Simulation summary

## amorphous In-Zn-O with In:Zn = 1:5, Zn atom (neighbours O at 1.95, 1.96 and 1.99 Å; nearest metal Zn at 2.86 Å; 1.96 Å from the defect) at an O vacancy with one H 2.1 Å away (charge 0; as H on metal; the missing O was bonded to 4 Zn; the metals nearest to the vacant site are Zn at 1.9 Å, Zn at 2.0 Å, Zn at 2.1 Å, Zn at 2.4 Å and Zn at 2.7 Å)
LAK on r2SCAN geometries results
remark: not checked against measurements; a learned potential made the glass; it may ionize in a larger cell; the isotropic part lacks core polarization; this form is never the stable one in HSE06
isotropic ⁶⁷Zn hyperfine coupling: 159 MHz
principal ⁶⁷Zn hyperfine value (smallest in size): 151 MHz
principal ⁶⁷Zn hyperfine value (middle in size): 152 MHz
principal ⁶⁷Zn hyperfine value (largest in size): 174 MHz

## an interstitial O2 molecule in amorphous In-Zn oxide (In:Zn = 1:2), mean over sites beside voids
DFT-r2SCAN results
remark: a learned potential made the glass; not checked against measurements, and a related check on crystals missed
effective correlation energy U: 0.41 eV

## bare Rh(111) slab, surface Rh atom (bonded to 9 Rh, and to Cl and Ta of the adsorbate; 0.1 Å above the adsorbate-free surface's top heavy atom; one of 2 alike) beside the adsorbed product of the step TaCl5 → TaCl4* + Cl*, coverage 1.01 per nm²
r2SCAN ΔSCF on r2SCAN+rVV10 geometries results
remark: its lab check passed, but had no case like this; the product may have lower forms
core-level Rh 3d5/2 binding energy (from the Fermi level, calibrated to one measured line): 306.95 eV
core-level Rh 3d5/2 binding-energy shift (relative to the substrate's own line): -0.27 eV
initial-state part of the Rh 3d5/2 shift (relative to the substrate's own line): -0.37 eV
final-state (screening) part of the Rh 3d5/2 shift (relative to the substrate's own line): 0.10 eV

## IrO<sub>2</sub> [P4<sub>2</sub>/mnm], interstitial chlorine atom, another low site, Cl takes a site of O and pushes that atom out, Cl next to 3 Ir and 5 O, host O displaced off the lattice sites, 0.38 Å from the nearest ideal O site
DFT-r2SCAN results
Bader charge of Cl: -0.27 e
Bader volume of Cl: 14.7 Å³

## BaSnO<sub>3</sub> [Pm-3m], cubic perovskite structure, in tension along [111], other stresses relaxed
DFT-r2SCAN results
remark: past the first instability in r2SCAN
distance between the Ba-O neighbours that the load stretches most (at 27.5% tensile strain): 3.449 Å
distance between the Ba-O neighbours that the load stretches most (at 30% tensile strain): 3.500 Å
distance between the Ba-O neighbours that the load stretches most (at 32.5% tensile strain): 3.552 Å
distance between the Ba-O neighbours that the load stretches most (at 35% tensile strain): 3.604 Å
distance between the Ba-O neighbours that the load stretches most (at 37.5% tensile strain): 3.657 Å
distance between the Ba-O neighbours that the load stretches most (at 40% tensile strain): 3.709 Å

## Ta-doped Σ5 (310)[001] symmetric tilt grain boundary in bcc W, 1.26 solute atoms per nm²
DFT-r2SCAN results
remark: this method missed its lab check
segregation energy from its most stable site in bulk W (negative if bound) (most stable site): -0.12 eV

## amorphous Ga-Zn oxide (Ga:Zn = 2:1), Ga atom (neighbours O at 1.87, 1.87 and 1.93 Å; H at 1.55 Å; nearest metal Zn at 2.80 Å; 1.55 Å from the defect) at an O vacancy holding two H (charge 0; as two H on metals; the missing O was bonded to 2 Ga and 1 Zn; nearest metals Ga at 1.7 Å, Ga at 1.9 Å, Zn at 2.0 Å, Zn at 3.0 Å and Ga at 3.1 Å)
DFT-r2SCAN results
remark: such values missed their lab check; a learned potential made the glass
quadrupole coupling C_Q of ⁷¹Ga: -25.1 MHz
field-gradient asymmetry η: 0.25

## substitutional Ga at the Ti site 3.1 Å below the Si/Ti-terminated TiSi(210) surface, axes b < c < a, Ga relaxes off the site
rev-vdW-DF2 results
remark: this method missed its lab check on pure metals
substitution energy (Ga taken from gaseous GaH3 minus 3/2 H2, Ti returned to solid Ti): 1.52 eV
segregation energy (from the like site 5.1 Å deep, negative if this site is favored): -0.54 eV

## reaction Si3H8* → SiH3SiH2* + SiH3* on Si-terminated IrSi(011) (axes b < a < c) precovered with 4.4 PF3 per nm², 1.57 nm² cell
r2SCAN+rVV10//rev-vdW-DF2 results
remark: the same calculation in rev-vdW-DF2 missed its lab check on clean surfaces' barriers; it binds differently on the clean surface; the clean surface's value is doubtful; further bonds break past the saddle
energy of the transition state less that on the clean surface, both relative to the gas: 1.95 eV

## gaseous CoCp(PMe3), name: (cyclopentadienyl)(trimethylphosphine)cobalt
ωB97X-D3(BJ) results
Hirshfeld charge on the Co atom: 0.02 e
Hirshfeld charge on the cyclopentadienyl ligand: -0.24 e
Hirshfeld charge on the trimethylphosphine ligand: 0.22 e
Hirshfeld spin population on the Co atom: 1.87
Hirshfeld spin population on the cyclopentadienyl ligand: 0.11
Hirshfeld spin population on the trimethylphosphine ligand: 0.03

## unsupported 6-cation-layer HfO<sub>2</sub> (-111) slab cleaved from the monoclinic P21/c phase, with 2 H2O taken up on each face, doped with 1 Al for Hf and 1 interstitial H per 44 Å² cell, dopants in the outermost cation layer
PBEsol on r2SCAN+rVV10 geometries results
remark: not checked against measurements; sensitive to the arrangement of H
change on doping in the vacuum-level step (face near the dopants minus far face): -0.19 eV

## amorphous In-Zn-O with In:Zn = 1:1, Zn atom (with a share of the trapped electrons; neighbours O at 1.93, 1.98 and 2.05 Å; nearest metal In at 2.63 Å; 2.48 Å from the defect) at interstitial H (charge -1; as a hydroxyl; nearest metals Zn at 2.5 Å, Zn at 2.5 Å, In at 2.6 Å, In at 2.9 Å and In at 3.1 Å)
DFT-r2SCAN results
remark: such values missed their lab check; a learned potential made the glass; it may ionize in a larger cell; metals trap two of the electrons, and in HSE06 such forms are almost never as stable as charge +1; includes a lasting rearrangement of the glass
quadrupole coupling C_Q of ⁶⁷Zn: -12.0 MHz
field-gradient asymmetry η: 0.73

## Si3Ge (P-4m2) with Be on 2.08% of the Si sites (7.5×10²⁰ cm⁻³), ordered alloy, periodic array of neutral dopants, site beside 2 Si and 2 Ge, at the undoped r2SCAN lattice, site symmetry mm2, no spin-orbit coupling
DFT-r2SCAN results
remark: not checked against measurements; another form is close in energy, and other methods may prefer it
dopant scattering potential for holes (rms matrix element times cell volume, between states 0.57 Å⁻¹ apart and 0.32 eV from the band edge): 100 eV Å³

## single Au adatom on single-layer MoS<sub>2</sub> with its in-plane lattice constant expanded by 1.5% in both directions
transition-state theory on PBEsol results
remark: the same calculation in r2SCAN+rVV10 missed its lab check on barriers; the prefactor is assumed, and may be tenfold off; only a scale, as the barrier is under 3 kT
rate per path of hopping in the easiest direction (25 °C): 1.7e+12 s⁻¹
rate per path of hopping in the easiest direction (100 °C): 2.7e+12 s⁻¹
rate per path of hopping in the easiest direction (250 °C): 5.1e+12 s⁻¹
rate per path of hopping in the easiest direction (400 °C): 7.8e+12 s⁻¹

## HfF4(-111), reaction Hf(NMe2)* + F* + HNMe2(g) → Hf(NMe2)2* + HF(g) at a top Hf atom (originally bonded to 6 F), 1.78 nm² cell
rev-vdW-DF2//r2SCAN+rVV10 results
remark: not checked against measurements; a state may be metastable
reaction energy of the ligand's uptake: 0.91 eV

## single-layer In<sub>2</sub>O<sub>3</sub> with an α-In<sub>2</sub>Se<sub>3</sub>-type structure, relaxed from a polar start, fourfold metal below and sixfold above
HSE06 on r2SCAN+rVV10 geometries results
remark: not checked against measurements; the polar form has no barrier to reversal; another form is lower than the polar one
out-of-plane 2D polarization (positive upward): -24.58 pC/m
electrostatic potential step (vacuum above minus below): -2.776 V

## NbB<sub>2</sub> [P6/mmm], indium diffusing by the vacancy mechanism, on Nb's site, paired with a vacancy of Nb
DFT-r2SCAN results
Bader charge of In (in the lowest state): 1.28 e
magnetic moment of In (in the lowest state): 0 μB
relaxation volume (in the lowest state): 0.2 Å³
shortest In-B distance (in the lowest state): 2.36 Å
shortest In-Nb distance (in the lowest state): 2.99 Å

## B–O bond scission by F⁻(aq) in the B(OH)<sub>2</sub>–OSi(OH)<sub>3</sub> cluster model of borosilicate glass, no further explicit waters, etchant at 1 mol/L, associative path
ωB97M-V/SMD//B3LYP-D4 results
remark: this method missed its lab check; with so few waters the barrier may be far off
Gibbs energy barrier at 25 °C (largest rise from the reactants or any minimum reached first): 82.4 kJ/mol
log10 of the Eyring rate per bond in s⁻¹ (25 °C, 1 mol/L of etchant): -1.6

## low quartz (SiO<sub>2</sub>), complex of an oxygen interstitial and zirconium on the silicon site, charge -1, spin 1/2, about C1 symmetry, nucleus: O with 1 Si at 1.79 Å, 1 O at 2.04 Å and 1 Zr at 2.06 Å, part of the defect and with the most spin
PBEsol on HSE06 geometries results
isotropic ¹⁷O hyperfine coupling a: -18.4 MHz
axial ¹⁷O hyperfine coupling b (A∥ = a + 2b): -86.9 MHz
quadrupole coupling eQVzz/h of ¹⁷O: -7.22 MHz
net spin on the atom (in its Voronoi cell): 0.541 electrons

## interstitial H near the interface of amorphous Al2O3 on ZnO(11-20), 0.8 Å into the ZnO from interface 1, bonded to 1 O at charge +1, bonded to 2 Zn at charge -1, Fermi level at the VBM of ZnO, against H2 molecules
DFT-HSE06 results
remark: one site in one model; not checked against measurements
formation energy (charge 0): 2.80 eV
formation energy (charge -1): 4.17 eV

## amorphous In-Ga-Zn oxide (In:Ga:Zn = 4:1:1), Zn atom (bonded to 4 O; 2.66 Å from the defect) at interstitial H (charge -1; as H on metal; nearest metals Ga at 1.6 Å, Zn at 1.8 Å, In at 2.5 Å, Zn at 2.7 Å and Ga at 3.1 Å)
LAK on r2SCAN geometries results
remark: such values missed their lab check; a learned potential made the glass; usually not the lowest form at this charge; includes a lasting rearrangement of the glass
quadrupole coupling C_Q of ⁶⁷Zn: -20.5 MHz

## the aqueous equilibrium [Y(H3SiO4)(H2O)7]²⁺ + H3SiO4⁻ ⇌ [Y(H3SiO4)2(H2O)6]⁺ + H2O, ligand, in any protonation state: silicate
PBE0-D3(BJ)/SMD//B3LYP-D4 with no outer waters results
remark: the same calculation in ωB97M-V/SMD missed its lab check; the method's mean absolute error on like measurements is 10.0 log units
log10 of the binding constant at 25 °C: 10.2

## excess nitrogen atom in a-Ta<sub>75</sub>Si<sub>25</sub>, mean over cells, without zero-point energy
RPBE on rescaled r2SCAN geometries results
remark: not checked against measurements; the glass itself settled at a site, which makes this unsure; a most stable site has a host atom moved to another place, and a lower one may have been missed; a learned potential made the glass
solution energy at the most stable site (per atom, from N2 gas): -2.39 eV

## nitrogen vacancy near the interface of (1-100)-oriented GaN with SiO<sub>2</sub>, 1.7 Å into the GaN from interface 1, at a site bonded to 4 Ga
DFT-HSE06 results
remark: one site in one model; this method missed its lab check
isotropic Ga-69 hyperfine coupling of the atom with the most spin (charge state 0): 1600.8 MHz